Simulation summary

Calculations on Hf2AlSi3 in No. 38 with r²SCAN yield a B_0 of 133 GPa.

With r²SCAN, we obtain for La2HfN3 in C2/m a B_0 of 167 GPa.

Calculations on Mg3CdTe4 in I-42m with r²SCAN+rVV10 yield a B_0 of 39 GPa.

Calculations on Ta3Ru in No. 129 with r²SCAN yield a B_0 of 241 GPa.

Calculations on Li4Cr5F30 in P-1 with r²SCAN+U+rVV10 yield a B_0 of 24 GPa.

With r²SCAN, we obtain for LiScTi2O6 in No. 146 a B_0 of 151 GPa.

With r²SCAN, we obtain for ThTe2 (thorium ditelluride) in No. 62 a B_0 of 65 GPa.

Calculations on TiNi15Si4 in No. 123 with r²SCAN yield a B_0 of 235 GPa.

With r²SCAN, we obtain for Na3Cd2SbO6 in No. 70 a B_0 of 98 GPa.

Calculations on Ni6IrAl6Si2 in No. 160 with r²SCAN yield a B_0 of 178 GPa.

Calculations on Ni2Ga3Sb in No. 160 with r²SCAN yield a B_0 of 111 GPa.

With r²SCAN, we obtain for Zr8TiTa3Pd32Al14 in Cmm2 a B_0 of 171 GPa.

With r²SCAN+D4, we obtain for LuSeCl in No. 59 a B_0 of 27 GPa.

Calculations on PtAuSe4 in P2/m with r²SCAN+D4 yield a B_0 of 41 GPa.

With r²SCAN, we obtain for Ge31As12 in No. 155 a B_0 of 47 GPa.

With r²SCAN, we obtain for RbY2Au4 in No. 139 a B_0 of 48 GPa.

Calculations on Pt4Cu2ZnAl in Cmmm with r²SCAN yield a B_0 of 212 GPa.

With r²SCAN, we obtain for MoSeS (molybdenum sulfide selenide) in No. 187 a B_0 of 39 GPa.

With r²SCAN, we obtain for Hf2ZrNbWC5 in No. 160 a B_0 of 283 GPa.

With r²SCAN, we obtain for La2NbVO6 in No. 14 a B_0 of 165 GPa.

With r²SCAN, we obtain for Ba5Ru4O15 in R-3m a B_0 of 77 GPa.

Calculations on Hf2TeS3 in P-3m1 with r²SCAN+rVV10 yield a B_0 of 33 GPa.

Calculations on RbHf2Zr2N5 in No. 166 with r²SCAN yield a B_0 of 174 GPa.

Calculations on Li7Ti4O12 in No. 10 with r²SCAN+U yield a B_0 of 102 GPa.